Computed values

Compound & Space group & Case & Theory & Remark & Result & measured \\
\hline
calcium nitride fluoride & P-3m1, No. 164 & - & DFT-PBE & - & lattice parameter a 3.477 Å; lattice constant c 6.162 Å; ρ_calc 2.912 g/cc; mean nearest-neighbor separation 2.463 Å & - \\
SnSi11 & Cm, No. 8 & -0.75% uniaxial deformation along [001] & DFT-PBE & - & lattice parameter a 17.18 Å; lattice parameter b 3.934 Å; lattice constant c 7.817 Å; ρ_calc 2.761 g/cc; mean nearest-neighbor separation 2.375 Å; minimum distance from Si to its nearest neighbors 2.344 Å & - \\
TiSi2O6 & C222 & at 12 GPa & DFT-PBE & doubtful & lattice parameter a 5.026 Å; lattice parameter b 8.941 Å; lattice constant c 5.812 Å; mean distance d_avg of the 4 nearest atoms from the Ti site 1.778 Å & - \\
ordered Zr0.5Ti0.5N & P4/mmm, No. 123 & under an applied pressure of 3 GPa & DFT-PBEsol & - & lattice parameter a 3.111 Å; lattice constant c 4.379 Å; ρ_calc 6.546 g/cc; mean nearest-neighbor separation 2.190 Å; minimum distance from Zr to its nearest neighbors 2.190 Å; maximum first-shell Zr–neighbour separation r_max 2.200 Å & - \\
ZrSeTe & P-6m2, No. 187 & -1% uniaxial deformation along [11-20] & PBE+D3(BJ) & - & lattice parameter a 3.753 Å; lattice constant c 13.19 Å; ρ_calc 6.194 g/cc; mean nearest-neighbor separation 2.794 Å; minimum distance from Se to its nearest neighbors 2.722 Å; maximum first-shell Se–neighbour separation r_max 2.730 Å & - \\
tsumoite (bismuth monotelluride) & - & - & PBE+D3(BJ) & - & lattice parameter a 4.418 Å; lattice constant c 23.78 Å; ρ_calc 8.343 g/cc; mean nearest-neighbor separation 3.098 Å; minimum distance from Bi to its nearest neighbors 3.058 Å; maximum first-shell Bi–neighbour separation r_max 3.245 Å & a = 6.47 Å (298 K), density 8.16 g/cm³ (tsumoite, measured specific gravity) \\
WVS2Se2 & P3m1 & -1.2% biaxial strain in the (0001) plane & rev-vdW-DF2 & - & lattice parameter a 3.199 Å; lattice constant c 12.53 Å; ρ_calc 6.833 g/cc; mean nearest-neighbor separation 2.420 Å; minimum distance from W to its nearest neighbors 2.414 Å; maximum first-shell W–neighbour separation r_max 2.535 Å & - \\
SnPt2Te6 & P-3m1, No. 164 & -1.6% uniaxial deformation along [0001] & PBE+D3(BJ) & - & lattice parameter a 4.105 Å; lattice constant c 15.91 Å; ρ_calc 9.112 g/cc; mean nearest-neighbor separation 2.804 Å; minimum distance from Te to its nearest neighbors 2.706 Å; maximum first-shell Te–neighbour separation r_max 3.317 Å & - \\